First-principles data

r²SCAN+D3(BJ) predicts that BeZn3S4 (space group R3m) (+2.4% uniaxial strain along [1-100]) has a calculated E_gap of 3.1 eV.

MS-PBEl gives Ge2ZrTiO8 (space group Cmm2) (on the lattice of Hf2ZrTiO8) a calculated E_gap of 1.7 eV.

r2SCAN gives MoPt2-type WPt₂ (under an applied pressure of 8 GPa) a calculated E_gap of 0.0 eV.

M08-HX gives Cs₂BaCl₂Br₂ (space group I4/mmm) (in the Cs₂PbCl₂Br₂ lattice) a calculated E_gap of 6.9 eV.

HSE12s gives CaAg5Ga (space group I-4m2) a calculated E_gap of 0.0 eV.

evGW0@PBEsol gives ordered Sr₀.₇₅Ca₀.₂₅Br₂ (space group I4/mmm) (+3% strain applied along the [001] axis) a calculated E_gap of 5.9 eV.

optB88-vdW predicts that Ga₂Se₂S (space group Cm) has a calculated E_gap of 0.6 eV.

GW (G0W0 from PBE) gives L12 TiAl₃ (+1% strain applied along the [110] axis) a calculated E_gap of 0.0 eV. As measured, unstrained TiAl3 (phase not stated) has a band gap of 0 eV (metallic, no gap).